First-principles data

P at the (11-22)[1-100] symmetric tilt grain boundary in hcp Ru, one solute atom per 0.95 nm² by r²SCAN (remark: only its sign was checked against measurements; the host has moments that may be an artifact) => change in Griffith work of interfacial separation per solute atom (Rice-Wang, negative if embrittling), solute at the energetically preferred site on either fracture surface -2.57 eV, ΔW_sep per unit area with the solute on its preferred fracture surface, at the most stable site -0.44 J/m²
gaseous RuI3, name: ruthenium triiodide by ωB97M-V//ωB97X-D3(BJ) => proportion of Ru 4d character in the extra electron's orbital in the optimised anion structure 87 %, proportion of Ru 5s character in the extra electron's orbital in the optimised anion structure 9 %, proportion of I 5p character in the extra electron's orbital in the optimised anion structure 4 %, excess-electron orbital RMS radius (optimised anion) 1.2 Å
H-transfer step from adsorbed BH2Cl to the W(110) surface, BH2Cl* → BHCl* + H* by harmonic transition-state theory on rev-vdW-DF2 (remark: this method missed its lab check on barriers) => log₁₀ of the forward rate constant kf (s⁻¹) at 200 °C 9.6, log₁₀ of the forward rate constant kf (s⁻¹) at 300 °C 10.3, log₁₀ of the forward rate constant kf (s⁻¹) at 400 °C 10.9, common logarithm of the rate constant of the back reaction in s⁻¹ per site, at 300 °C and unit coverages 8.3, log10 of the reactive uptake coefficient per gas-surface collision at T = 300 °C 0.0
hexafluoroacetylacetone (enol) adsorbed on AlN(0001), with NH2 on three in four of the top Al atoms and NH3 on the rest, associative (non-dissociative) adsorption at 1.00 nm⁻² by r2SCAN+rVV10 (remark: not checked against measurements; the slab has an unscreened polarization field; at best metastable, as a reacted form is lower in r2SCAN+rVV10) => E_ads (negative for stable adsorption) -0.73 eV